Within r2SCAN meta-GGA, the (201) surface of Zr3Si (P42/n) is found to have a surface energy of 1.97 J/m2.

Within r2SCAN meta-GGA, the (101) surface of Ni2Pd (I4/mmm) is found to have a surface energy of 1.96 J/m2.

Within r2SCAN meta-GGA, the (411) face of Nb4WSi3 (niobium tungsten silicide) (I4/mcm) is found to have a surface energy of 2.51 J/m2.

Within r2SCAN+rVV10, the (310) surface of half-Heusler YPdBi (F-43m) is found to have a surface energy of 1.35 J/m2.

Within r2SCAN+rVV10, the (112) face of ThSi2-type yttrium disilicide is found to have a surface energy of 0.82 J/m2.

Within r2SCAN+rVV10, the (102) face of As4MgSi2Zn (I-4) is found to have a surface energy of 0.89 J/m2.

The (21-31) face of La-Ag-Ga compound LaAg2Ga3 (P6/mmm) was studied in r2SCAN meta-GGA, where its surface energy equals 0.93 J/m2.

The (102) face of Tc-Fe-Al compound Tc3FeAl4 (Pmma) was studied in r2SCAN meta-GGA, where its surface energy equals 1.95 J/m2.

Within r2SCAN meta-GGA, the (20-1) face of Cu2HgIn2S5 (copper mercury indium sulfide) (Cm) is found to have a surface energy of 0.44 J/m2.

Within r2SCAN meta-GGA, the (20-21) face of Gd-Ni-Zn compound GdNiZn (P-62m) is found to have a surface energy of 1.28 J/m2.

The (21-30) face of Zr-Co-Bi compound Zr6CoBi2 (P-62m) (ISPIN = 1) was studied in r2SCAN meta-GGA, where its surface energy equals 1.41 J/m2.

Within r2SCAN meta-GGA, the (10-17) surface of La4Ti3O12 (R-3) is found to have a surface energy of 1.10 J/m2.

Within r2SCAN meta-GGA, the (10-11) surface of ThFe5 (P6/mmm) is found to have a surface energy of 2.04 J/m2.

The (11-20) surface of Al3BC3 (P63cm) was studied in r2SCAN meta-GGA, where its surface energy equals 1.64 J/m2.

The (121) face of Zr-Fe-Ir compound ZrFeIr (Imma) was studied in r2SCAN meta-GGA, where its surface energy equals 2.43 J/m2.

The (010) surface of PrPd2Cu3 (Imm2) was studied in r2SCAN meta-GGA, where its surface energy equals 1.44 J/m2.

The (20-21) face of ScMnGe (scandium manganese germanide) (P-62m) was studied in r2SCAN meta-GGA, where its surface energy equals 1.50 J/m2.

Within r2SCAN meta-GGA, the (112) face of platinum manganese (MnPt) (P4/mmm) is found to have a surface energy of 2.07 J/m2.

The (116) face of PrPd2Si2 (praseodymium palladium silicide) (I4/mmm) was studied in r2SCAN meta-GGA, where its surface energy equals 1.41 J/m2.

Within r2SCAN meta-GGA, the (131) face of LiAg4Sb (lithium silver antimonide) (Cmmm) is found to have a surface energy of 0.65 J/m2.

The (100) face of HgCd3Se4 (mercury cadmium selenide) (P-43m) (terminated at a different atomic plane) was studied in r2SCAN+rVV10, where its surface energy equals 0.56 J/m2.

The (015) surface of BaGd2NiO5 (Immm) was studied in r2SCAN+U+rVV10, where its surface energy equals 1.25 J/m2.

Within r2SCAN meta-GGA, the (112) face of Sr-Zn-Al compound Sr2Zn2Al (Immm) is found to have a surface energy of 0.72 J/m2.

The (11-20) face of BiAuO2 (bismuth gold oxide) (P63/mmc) was studied in r2SCAN meta-GGA, where its surface energy equals 0.06 J/m2.